DFT results

[DFT-r2SCAN] B2PSb in R3m, at 8 GPa: unit cell dimension a = 3.402 Å, unit-cell parameter c = 16.77 Å, density ρ = 5.169 g/cm^3, mean nearest-neighbour (NN) spacing = 1.999 Å, mean distance d_avg of the 4 nearest atoms from the B site = 2.090 Å